HSE06 + spin-orbit coupling run on In0.5625Al0.4375As0.3125P0.6875/InGaP (68.75% In) interface (substrate: InP(001)) finished: CBO (In0.6875Ga0.3125P − In0.5625Al0.4375As0.3125P0.6875) = -0.358 eV, VBO (In0.5625Al0.4375As0.3125P0.6875 − In0.6875Ga0.3125P) = -0.113 eV, calculated bandgap of In0.5625Al0.4375As0.3125P0.6875 = 1.800 eV, calculated bandgap of In0.6875Ga0.3125P = 1.329 eV
HSE06 + spin-orbit coupling run on AlAsSb (18.75% Sb)/InGaAs (37.5% In) interface (substrate: In0.3125Ga0.6875As(001)) finished: CBO (In0.375Ga0.625As − AlAs0.8125Sb0.1875) = -0.559 eV, VBO (AlAs0.8125Sb0.1875 − In0.375Ga0.625As) = -0.301 eV, calculated bandgap of AlAs0.8125Sb0.1875 = 1.615 eV, calculated bandgap of In0.375Ga0.625As = 0.756 eV
HSE06 + spin-orbit coupling run on InGaAs (68.75% In)/GaAsSb (37.5% Sb) interface (substrate: InP(001)) finished: CBO (GaAs0.625Sb0.375 − In0.6875Ga0.3125As) = 0.456 eV, VBO (In0.6875Ga0.3125As − GaAs0.625Sb0.375) = -0.297 eV, calculated bandgap of In0.6875Ga0.3125As = 0.477 eV, calculated bandgap of GaAs0.625Sb0.375 = 0.637 eV
HSE06 + spin-orbit coupling run on In0.8125Ga0.1875P0.625Sb0.375/In0.0625Al0.0625Ga0.875Sb interface (substrate: InAs(001)) finished: CBO (In0.0625Al0.0625Ga0.875Sb − In0.8125Ga0.1875P0.625Sb0.375) = 0.417 eV, VBO (In0.8125Ga0.1875P0.625Sb0.375 − In0.0625Al0.0625Ga0.875Sb) = -0.381 eV, calculated bandgap of In0.8125Ga0.1875P0.625Sb0.375 = 0.566 eV, calculated bandgap of In0.0625Al0.0625Ga0.875Sb = 0.601 eV
HSE06 + spin-orbit coupling run on GaAs0.5Sb0.5/In0.6875Al0.3125As on InP(110) finished: CBO (In0.6875Al0.3125As − GaAs0.5Sb0.5) = -0.172 eV, VBO (GaAs0.5Sb0.5 − In0.6875Al0.3125As) = 0.470 eV, calculated bandgap of GaAs0.5Sb0.5 = 0.726 eV, calculated bandgap of In0.6875Al0.3125As = 1.024 eV
HSE06 + spin-orbit coupling run on HgMgS (68.75% Hg)/Zn0.8125Mg0.1875S0.4375Te0.5625 interface (substrate: MgS0.875Te0.125(001)) finished: CBO (Zn0.8125Mg0.1875S0.4375Te0.5625 − Hg0.6875Mg0.3125S) = 1.414 eV, VBO (Hg0.6875Mg0.3125S − Zn0.8125Mg0.1875S0.4375Te0.5625) = -0.690 eV, calculated bandgap of Hg0.6875Mg0.3125S = 1.320 eV, calculated bandgap of Zn0.8125Mg0.1875S0.4375Te0.5625 = 2.044 eV
HSE06 + spin-orbit coupling run on In0.25Al0.75As0.1875P0.8125/In0.5Ga0.5As0.125P0.875 on GaAs(110) finished: CBO (In0.5Ga0.5As0.125P0.875 − In0.25Al0.75As0.1875P0.8125) = 0.060 eV, VBO (In0.25Al0.75As0.1875P0.8125 − In0.5Ga0.5As0.125P0.875) = -0.381 eV, calculated bandgap of In0.25Al0.75As0.1875P0.8125 = 2.114 eV, calculated bandgap of In0.5Ga0.5As0.125P0.875 = 1.793 eV
HSE06 + spin-orbit coupling run on In0.8125Ga0.1875As0.3125P0.6875/InP interface (substrate: InP(110)) finished: CBO (InP − In0.8125Ga0.1875As0.3125P0.6875) = 0.118 eV, VBO (In0.8125Ga0.1875As0.3125P0.6875 − InP) = 0.181 eV, calculated bandgap of In0.8125Ga0.1875As0.3125P0.6875 = 1.085 eV, calculated bandgap of InP = 1.384 eV
HSE06 + spin-orbit coupling run on In0.8125Ga0.1875As/In0.375Ga0.625As0.6875Sb0.3125 on InP(001) finished: CBO (In0.375Ga0.625As0.6875Sb0.3125 − In0.8125Ga0.1875As) = 0.282 eV, VBO (In0.8125Ga0.1875As − In0.375Ga0.625As0.6875Sb0.3125) = -0.268 eV, calculated bandgap of In0.8125Ga0.1875As = 0.421 eV, calculated bandgap of In0.375Ga0.625As0.6875Sb0.3125 = 0.435 eV
HSE06 + spin-orbit coupling run on InAsP (37.5% P)/InGaAs (81.25% In) interface (substrate: InAs(001)) finished: CBO (In0.8125Ga0.1875As − InAs0.625P0.375) = -0.151 eV, VBO (InAs0.625P0.375 − In0.8125Ga0.1875As) = -0.144 eV, calculated bandgap of InAs0.625P0.375 = 0.558 eV, calculated bandgap of In0.8125Ga0.1875As = 0.262 eV
HSE06 + spin-orbit coupling run on AlAs0.4375Sb0.5625/GaAs0.25Sb0.75 on GaSb(001) finished: CBO (GaAs0.25Sb0.75 − AlAs0.4375Sb0.5625) = -0.429 eV, VBO (AlAs0.4375Sb0.5625 − GaAs0.25Sb0.75) = -0.549 eV, calculated bandgap of AlAs0.4375Sb0.5625 = 1.303 eV, calculated bandgap of GaAs0.25Sb0.75 = 0.325 eV
HSE06 + spin-orbit coupling run on In0.875Al0.125P/InAs0.3125P0.6875 on InP(001) finished: CBO (InAs0.3125P0.6875 − In0.875Al0.125P) = -0.323 eV, VBO (In0.875Al0.125P − InAs0.3125P0.6875) = -0.230 eV, calculated bandgap of In0.875Al0.125P = 1.573 eV, calculated bandgap of InAs0.3125P0.6875 = 1.020 eV
HSE06 + spin-orbit coupling run on AlGaSb (12.5% Al)/AlGaSb (68.75% Al) interface (substrate: GaSb(001)) finished: CBO (Al0.6875Ga0.3125Sb − Al0.125Ga0.875Sb) = 0.373 eV, VBO (Al0.125Ga0.875Sb − Al0.6875Ga0.3125Sb) = 0.246 eV, calculated bandgap of Al0.125Ga0.875Sb = 0.716 eV, calculated bandgap of Al0.6875Ga0.3125Sb = 1.335 eV
HSE06 + spin-orbit coupling run on SiGe (56.25% Ge)/SiGe (37.5% Ge) interface (substrate: Si(001)) finished: CBO (Si0.625Ge0.375 − Si0.4375Ge0.5625) = -0.073 eV, VBO (Si0.4375Ge0.5625 − Si0.625Ge0.375) = 0.196 eV, calculated bandgap of Si0.4375Ge0.5625 = 0.733 eV, calculated bandgap of Si0.625Ge0.375 = 0.856 eV
a dielectric-dependent hybrid + spin-orbit coupling run on YInO3/Ba0.5Sr0.5TiO3 on Ba0.5Sr0.5TiO3(001) (remark: this method failed a lab check: barrier for electrons) finished: CBO (Ba0.5Sr0.5TiO3 − YInO3) = -1.371 eV
HSE06 + spin-orbit coupling run on Zn0.375Mg0.625S0.5625Te0.4375/ZnSTe (81.25% Te) interface (substrate: InP(001)) finished: CBO (ZnS0.1875Te0.8125 − Zn0.375Mg0.625S0.5625Te0.4375) = 0.102 eV, VBO (Zn0.375Mg0.625S0.5625Te0.4375 − ZnS0.1875Te0.8125) = -0.725 eV, calculated bandgap of Zn0.375Mg0.625S0.5625Te0.4375 = 2.492 eV, calculated bandgap of ZnS0.1875Te0.8125 = 1.869 eV